First-principles data

With GGA-PBE, we obtain for RuNiGe2 [P4/mmm, no. 123] (+1.5% biaxial strain parallel to (001)) (remark: without LO-TO splitting) a highest zone-center phonon of 245 cm-1.